Simulation summary

Li<sub>3</sub>CuS<sub>8</sub> [Pc, monoclinic] / r2SCAN, for the best-conducting or the mean polarisation (remark: above a zero of ε1 at 1.36 eV that is too damped to count) / lowest plasmon resonance energy (max-conductivity or avg. polarization) 19.93 eV
ordered IrSn<sub>1.75</sub>Ge<sub>0.25</sub> [P-43m, cubic] / r2SCAN, for the best-conducting or the mean polarisation (remark: above a zero of ε1 at 2.43 eV that is too damped to count) / lowest plasmon resonance energy (max-conductivity or avg. polarization) 16.64 eV
Tl<sub>6</sub>Se<sub>3</sub>I [P2<sub>1</sub>/m, monoclinic] / r2SCAN+rVV10, for the best-conducting or the mean polarisation (remark: above a zero of ε1 at 0.81 eV that is too damped to count) / lowest plasmon resonance energy (max-conductivity or avg. polarization) 10.72 eV
ZnSc<sub>8</sub>Ti<sub>9</sub>N<sub>18</sub> [C2/m, monoclinic] / r2SCAN, for the best-conducting or the mean polarisation / lowest plasmon resonance energy (max-conductivity or avg. polarization) 1.85 eV
Zr<sub>2</sub>AlSi [Amm2, orthorhombic] / r2SCAN+rVV10, for the best-conducting or the mean polarisation (remark: above a zero of ε1 at 1.08 eV that is too damped to count) / lowest plasmon resonance energy (max-conductivity or avg. polarization) 16.93 eV
Lu<sub>6</sub>SeS<sub>4</sub> [C2/m, monoclinic] / r2SCAN, for the best-conducting or the mean polarisation (remark: above a zero of ε1 at 0.75 eV that is too damped to count) / lowest plasmon resonance energy (max-conductivity or avg. polarization) 18.45 eV
NH4Ga4F12 [P3m1], wavelength: 633, thickness: 10 / r2SCAN, for the best-conducting or the mean polarisation / lowest plasmon resonance energy (max-conductivity or avg. polarization) 2.00 eV
Ti<sub>6</sub>SiC<sub>4</sub> [Cmcm, orthorhombic] / r2SCAN, for the best-conducting or the mean polarisation (remark: above a zero of ε1 at 1.02 eV that is too damped to count) / lowest plasmon resonance energy (max-conductivity or avg. polarization) 20.95 eV